We ran HSE06+D3(BJ) on an O dangling bond (backed by one Si) with added H near the interface of amorphous SiO2 on monolayer MoS2 (0.5 Å from interface 1 on the amorphous SiO2 side) (remark: one site in one model; a lower structure may be missing; this method missed its lab check) and found that its energy released on binding a free H atom, Fermi level at the conduction band minimum of monolayer MoS2 is 3.75 eV.

When a Re atom occupying a Ga lattice site in hexagonal GaN (1 × 10^20 defects per cm^3, each with charge +2 and 2 unpaired electrons, no scattering by free carriers, mean over crystal directions) is calculated with HSE06 (partly with r2SCAN force constants) + T-matrix and Boltzmann transport (remark: the same calculation in r2SCAN missed its lab check on dopants that give free carriers; the defect's scattering is probably a little low; leaves out scattering by the defect's spin or reorientation; from a small supercell, whose images affect the defect strongly), the κph at T = 200 K is 129 W m-1 K-1, the κph at T = 400 K is 72.9 W m-1 K-1 and the κph at T = 600 K is 53.9 W m-1 K-1.

We ran RPBE on tetragonal Al3Nb [I4/mmm, #139] (D0₂₂ type, tensile loading along [100] superimposed on 8 GPa hydrostatic pressure held fixed, remaining stresses relaxed, stress and strain referred to the pressurized reference state) and found that its true tensile stress σ at ε = 13.8% is 23.9 GPa.

We ran r2SCAN+rVV10 on orthorhombic P [Cmce, #64] (A17 structure with a shortest and b longest, pulled along [100], remaining stresses zero) and found that its elastic strain energy per atom under a tensile strain of 1% is 1.1 meV/atom, its elastic strain energy per atom under a tensile strain of 2.5% is 6.4 meV/atom, its elastic strain energy per atom under a tensile strain of 5% is 23.1 meV/atom, its elastic strain energy per atom under a tensile strain of 7.5% is 46.9 meV/atom, its elastic strain energy per atom under a tensile strain of 10% is 75.2 meV/atom and its elastic strain energy per atom under a tensile strain of 12.5% is 107.2 meV/atom.

We ran HSE06+D3(BJ)//r2SCAN+rVV10 on Zn_2 cluster on the clean InP(110) surface (lowest total energy among the structures sampled, no cluster-surface reaction) (remark: the same calculation in r2SCAN+rVV10 missed its lab check; the intact adatom is only metastable) and found that its energy released per atom when isolated adatoms aggregate into the cluster (positive if exothermic) is -0.07 eV and its energy cost of splitting off one atom as an isolated adatom is -0.15 eV.

When Br trapped at a vacancy of Ti in hexagonal Ti5Si3 [P63/mcm, #193] (energetically preferred Ti site, 5 Ti and 3 Si in the coordination shell of Br) is calculated with r2SCAN, the Bader charge on Br is -0.89 e and the QTAIM atomic basin volume of Br is 21.4 Å3.

When Sr-doped m-Hf0.5Zr0.5O2 (P21/c), 3.12 cat% Sr, with 1.56% compensating O vacancies (-2% biaxial strain relative to the polar phase's (001) plane, lowest-energy orientation for this phase, one Zr16Hf15SrO63 SQS cell) is calculated with PBEsol (remark: not checked against measurements), the energy relative to the polar o-phase (Pca2_1) film is -30.1 meV per formula unit.

When a silicon dangling bond back-bonded to three silicon atoms near the interface of SiO2 with Si(001) (0.7 Å into the Si from interface 2, total charge +1, reaction: Si-H → bare Si + H on a nearby anion) is calculated with HSE06 (remark: one path at one site in one model; this method missed its lab check), the transition-state energy relative to the neutral passivated site and a hole at the Si valence-band maximum is 2.36 eV and the final-state energy relative to the neutral passivated site and a hole at the silicon valence-band edge is 1.96 eV.

We ran PW6B95-D3(BJ)//ωB97X-D3(BJ) on an intermediate of the gas-phase ligand exchange WO(CH3)Cl3 + Al(CH3)3 → WO(CH3)2Cl2 + Al(CH3)2Cl (singlet, with both the old and the new bonds) (remark: not checked against measurements) and found that its 298 K enthalpy referenced to the isolated reactants is -33.3 kJ mol⁻¹.

We ran LAK ΔSCF on r2SCAN geometries on an In atom (neighbours O at 2.07, 2.10, 2.12, 2.20, 2.39 and 2.44 Å; nearest metal Ga at 2.98 Å) in amorphous InGaO_x (In/Ga = 1/5) (defect-free, melt-quenched sample 5) (remark: not checked against measurements; a learned potential made the glass) and found that its XPS chemical shift ΔEb of the In 3d level relative to its mean in the defect-free film is 0.06 eV.

When C in place of one Ti atom 5.1 Å below the Si/Ti-terminated TiSi(210) surface (axes b < c < a, C relaxes off the site) is calculated with rev-vdW-DF2 (remark: this method missed its lab check on pure metals), the C-on-Ti formation energy E_form (chemical potentials: gas-phase CH4 − 2 H2 for C, elemental solid for Ti) is 5.46 eV.

We ran DD-PBE0 on HSE06 geometries on the complex formed by an In atom occupying a Ga lattice site and a missing Ga atom in monoclinic Ga2O3 (charge -2, spin 1/2, on the Ga site with 4 O at a mean 1.84 Å and the Ga site with 6 O at a mean 2.00 Å, about Cs symmetry, nucleus: Ga with 4 O at 1.83 to 1.87 Å, 4.29 Å from the atom with the most spin) (remark: the isotropic part lacks core polarization) and found that its ⁶⁹Ga isotropic hyperfine coupling is -3.97 MHz and its dipolar hyperfine coupling T(⁶⁹Ga) (A∥ = A_iso + 2T) is 0.37 MHz.

When the complex formed by a Sc atom occupying a Hf lattice site and a Sc atom occupying a Hf lattice site in monoclinic HfO2 (charge 0, atom: O with 1 O at 1.49 Å, 2 Hf at 2.20 Å and 1 Sc at 2.26 Å, 2.3 Å from the defect) is calculated with r2SCAN, the ground-state partial charge on oxygen from Bader analysis is -0.74 e and the Δq_Bader(O) relative to the pristine bulk is 0.55 e.

We ran HSE06 on the complex formed by a Cd atom occupying a Ga lattice site and a Cd atom occupying a Ga lattice site in cubic GaP (most stable geometry for each charge state) (remark: not checked against measurements) and found that its ΔE_form at ε_vol = -1.5% (hydrostatic), q = -1, EF at VBM is 148 meV, its ΔE_form at ε_vol = +1.5% (hydrostatic), q = -1, EF at VBM is -146 meV, its change in defect formation energy at -2% biaxial strain in the (001) plane, most favorable orientation, charge state -1, Fermi level at the VBM is 25 meV, its change in defect formation energy at +2% biaxial strain in the (001) plane, most favorable orientation, charge state -1, Fermi level at the VBM is -429 meV, its strain-induced shift in formation energy for the lowest-energy defect orientation, uniaxial stress along [110], -1% strain, q = -1, EF = E_VBM is -78 meV and its strain-induced shift in formation energy for the lowest-energy defect orientation, uniaxial stress along [110], +1% strain, q = -1, EF = E_VBM is -110 meV.

When the reaction Ir(MeCp)(cod)* → Ir(cyclo[CCH2CH2CHCHCH2CH2CH])(MeCp)* + H* on Ir(111) precovered with 3.7 N per nm² (1.61 nm² cell, cod: 1,5-cyclooctadiene) is calculated with harmonic transition-state theory on optB88-vdW//rev-vdW-DF2 (remark: the same calculation in rev-vdW-DF2 missed its lab check on clean surfaces' barriers), the log10 k_fwd (s⁻¹) at 200 °C is 7.4, the log10 k_fwd (s⁻¹) at 300 °C is 8.4 and the log10 k_fwd (s⁻¹) at 400 °C is 9.1.

When an O atom (bonded to 2 Ga and 1 Zn; 3.14 Å from the defect) at interstitial H (charge +1; as a hydroxyl; nearest metals Ga at 2.4 Å, Ga at 2.5 Å, Zn at 2.8 Å, In at 3.4 Å and Zn at 3.5 Å) in a-InGaZnO (In:Ga:Zn = 1:3:6) is calculated with LAK on r2SCAN geometries (remark: such values missed their lab check; a learned potential made the glass), the ¹⁷O NMR quadrupolar coupling parameter C_Q is 4.49 MHz.

When an O atom (bonded to 2 In and 1 Ga; 3.37 Å from the defect) at an O vacancy (charge +2; the missing O was bonded to 2 In and 1 Ga; nearest metals Ga at 2.1 Å, In at 2.3 Å, In at 3.2 Å, In at 3.2 Å and Zn at 4.0 Å) in low-density a-InGaZnO4 model with ρ = 4.75 g·cm⁻³ is calculated with LAK on r2SCAN geometries (remark: such values missed their lab check; a learned potential made the glass; includes a lasting rearrangement of the glass), the ¹⁷O NMR quadrupolar coupling parameter C_Q is 4.22 MHz.

We ran transition-state theory on rev-vdW-DF2//r2SCAN+rVV10 on the etch step (*O)2SiF2 + Cl(g) → (*O)SiClF2 + *O• (Cl• breaking the Si-O back bond, from the Si side) on α-quartz SiO2 (0001), 9.7 F/nm² (in-plane supercell area: 1.44 nm2) (remark: r2SCAN+rVV10 missed its lab check on barriers; semilocal DFT tends to lower or remove radicals' barriers; without the halogen atom's spin-orbit coupling) and found that its log10 of the rate in s⁻¹ at which a free site reacts over the barrier with the gas at 1 Torr, 25 °C is -13.6, its log10 of the rate in s⁻¹ at which a free site reacts over the barrier with the gas at 1 Torr, 250 °C is -5.8 and its log10 of the rate in s⁻¹ at which a free site reacts over the barrier with the gas at 1 Torr, 600 °C is -1.6.

When the reaction AlCl2F* → AlCl2* + F* on Al-terminated D023-ZrAl3(110) is calculated with rev-vdW-DF2 (remark: this method puts whole depositions too far uphill), the ΔE of reaction with adsorbates at infinite separation is 0.26 eV.

We ran harmonic transition-state theory on rev-vdW-DF2 on the splitting of H2* into 2 H* on NiAl(110) terminated by both Al and Ni, with N(CH3)2 precoverage of 4.3 per nm² (periodic surface cell of 0.94 square nanometres) (remark: this method missed its lab check on clean surfaces' barriers; the barrier may be far too high, as the path may not begin at the reactant's lowest pose; any barrier to entering the layer is left out) and found that its log10 γ (reaction probability per gas-phase collision with the surface, no blocking by the layer, 300 °C) is -3.7.

When SiMe3Cl adsorbed on β-Si3N4(0001) with 6.0 Cl and 6.0 NH per nm² (molecularly adsorbed at 0.67 per nm²) is calculated with rev-vdW-DF2//r2SCAN+rVV10 (remark: not checked against measurements), the adsorption energy E_ads (negative = exothermic) is -0.31 eV.

We ran PBEsol on a 5-atom Sn cluster on Si(111), with one CH3 on each top Si atom (lowest form found, unreacted with the surface) (remark: the same calculation in r2SCAN+rVV10 missed its lab check) and found that its energy released per atom when isolated adatoms aggregate into the cluster (positive if exothermic) is 2.38 eV, its energy cost of splitting off one atom as an isolated adatom is 3.15 eV and its E_frag (3 + 2 atoms, fragments adsorbed) is 4.44 eV.

We ran r2SCAN on interstitial O near the interfaces of Hf0.5Zr0.5O2 over SiO2 on Si(001) (0.3 Å into the amorphous Hf0.5Zr0.5O2 from interface 2, the first interface of SiO2 with Hf0.5Zr0.5O2, bonded to 1 Hf + 1 O + 1 Zr at charge 0, bonded to 1 Si + 1 Zr at charge -2) (remark: one site in one model; one charge is only metastable; the defect moves or rebonds away from this site; the same calculation in HSE06 missed its lab check) and found that its (0/-2) charge transition level above the Si VBM is -1.27 eV.

We ran LAK on r2SCAN geometries on a Ga atom (bonded to 4 O; 3.17 Å from the defect) at an O vacancy (charge 0; the missing O was bonded to 1 Ga and 2 Zn; nearest metals Zn at 1.5 Å, Ga at 1.7 Å, Zn at 1.9 Å, Ga at 3.2 Å and In at 3.6 Å) in amorphous In-Ga-Zn oxide (In:Ga:Zn = 1:4:1) (remark: such values missed their lab check; a learned potential made the glass; includes a lasting rearrangement of the glass) and found that its ⁷¹Ga C_Q is 14.3 MHz.

When diffusion of interstitial Cl in hexagonal Hf [P63/mmc, #194] (along the fastest axis, parallel to the (001) plane, HCl and H2 partial pressures of 1 bar each, dilute-solution approximation, compound formation neglected) is calculated with PBEsol + harmonic transition-state theory on rescaled r2SCAN geometries and vibrations (remark: not checked against measurements), the log10 permeability in atoms/(m·s) at 100 °C is -10.5, the log10 permeability in atoms/(m·s) at 400 °C is 1.9 and the log10 permeability in atoms/(m·s) at 800 °C is 7.8.

When the etch reaction SnF4(s) + CH3CN(g) → SnF4(CH3CN)(g) of SnF4 bulk [I4/mmm] is calculated with r2SCAN+rVV10, the net reaction energy per atom removed is 1.26 eV.

We ran r2SCAN+rVV10 on 2H-MoS2 (space group P63/mmc) with Te replacing 2.08% of the S atoms (7.7×10²⁰ cm⁻³) (bulk layered material, dopants in the neutral charge state, periodically repeated, pristine-host r2SCAN+rVV10 cell parameters, 3m point symmetry at the dopant site) (remark: not checked against measurements) and found that its mean radius R1 of the first coordination shell of Te is 2.688 Å, its Te off-centering distance is 0.35 Å and its average bond length of the replaced host atom before doping is 2.405 Å.

When vanadium (V, which isn't a vacancy) on Cu's site in Cu2O [Pn-3m] (with the pure elements as reservoirs) is calculated with r2SCAN with HSE06 band edges (remark: not checked against measurements), the midgap formation energy is -0.41 eV and the ground-state defect charge for EF − EV = Eg/2 is 1 e.

We ran r2SCAN on interstitial Rh in amorphous Ga2O3 (charge -1 e, most stable site in each amorphous cell, cell-averaged) (remark: a learned potential made the glass; charge or spin leaves the guest in some cells) and found that its Bader charge on the Rh atom is 0.33 e and its total magnetic moment is 0.0 μB.

When 3C-SiC:Pb (F-43m, 1.56% of C sites, [Pb] = 7.6×10²⁰ cm⁻³) (non-SOC calculation, ordered array of neutral impurities, host at its undoped r2SCAN lattice constants) is calculated with r2SCAN (remark: not checked against measurements), the doping-induced valence band edge shift (aligned at the host cores) is -0.131 eV, the valence-band-edge spectral weight after doping is 85 %, the Pb contribution to the valence band maximum is 1.1 %, the CBM shift upon doping, with host-core alignment is -0.029 eV, the spectral weight PKm(k) of the conduction band edge state is 97 % and the Pb contribution to the conduction band minimum is 1.8 %.

When an O atom (in CH3AlClO3; bonded to 2 O) of the adsorbed product of the step O-AlMeCl* + O3 → O-AlCl(CH2-OOOH)* (earlier: AlMe2Cl monomer binds at O-H and loses Me as CH4) on surface-hydroxylated (0001) α-Al2O3 (areal density of bridging OH = 15.3 nm⁻²) (surface coverage 0.73 nm⁻²) is calculated with r2SCAN ΔSCF on r2SCAN+rVV10 geometries (remark: its lab check passed, but had no case like this; the product may have lower forms), the initial-state term of ΔEB(O 1s) relative to the substrate line is 4.31 eV.

When AlH2(CH3)* → AlH(CH3)* + H* on η2-CuAl(001) (Al/Cu-terminated, axis convention b < c < a) is calculated with harmonic transition-state theory on rev-vdW-DF2 (remark: this method missed its lab check on barriers), the log10 k_fwd (s⁻¹) at 200 °C is 7.3, the log10 k_fwd (s⁻¹) at 300 °C is 8.4, the log10 k_fwd (s⁻¹) at 400 °C is 9.2, the log10 kb (s⁻¹ per site, unit coverages) at 300 °C is 9.2 and the log10 of the reaction probability per incident gas molecule at 300 °C is 0.0.